KAgCdS2 (space group P2/c) by DFT (r2SCAN) -> ε(0) 9.2
K3CuC4N4 (space group R3c) by r2SCAN+D3(BJ)-ATM -> ε(0) 5.9
Pb3SnO6 (space group R-3), +1% [11-20] uniaxial strain by DFT (PBEsol) -> ε(0) 48.6
MgSiAs2 (space group Pna2_1) by r2SCAN+D3(BJ) -> ε(0) 10.6
MgNaAgSnS4 (space group I-4) by DFT (PBEsol) -> ε(0) 8.0
Cs2CaCl2I2 (space group I4/mmm) by r2SCAN+D4 -> ε(0) 5.9
Lu2C3N6 (space group R-3c), uniaxial [1-100] strain of +1.6%, laterally clamped by DFT (r2SCAN) -> ε(0) 8.5
ordered Ba0.75Ca0.25Se (space group Cmmm) by DFT (LDA) -> ε(0) 14.9